compound  space group  functional  width of the photon-energy range with hyperbolic dispersion [eV]  mean imaginary part of the interband dielectric function from 800 to 2500 nm
Y5SnSe5  C2/m, no. 12  r2SCAN+rVV10  0.00  3.0